Computed values

Calculations on Ag at the Σ7 (111) twist grain boundary in fcc Cu (substituting on the most compressed Cu site, one solute atom per 1.16 nm²) with DFT (r2SCAN) (remark: this method missed its lab check) yield a segregation energy ΔE_seg from a bulk Cu substitutional site (negative if bound) of 0.00 eV.